Simulation summary

formula  system  functional  remark  result
fluorine interstitial defect in amorphous In-Ga-Zn oxide of metal composition In:Ga:Zn = 2:3:1  site-averaged, E_F at the CBM, relative to ½F2  r²SCAN  a learned potential made the glass; not checked against measurements  formation energy of the defect in the -1 charge state -3.23 eV
Ni(CH3C(O)CHC(CH2)O) adsorbed on Si-terminated NiSi2(111)  -  r2SCAN+rVV10//rev-vdW-DF2  the same calculation in rev-vdW-DF2 missed its lab check  formation energy referenced to solid Ni and gas-phase CH4, H2O and H2 4.43 eV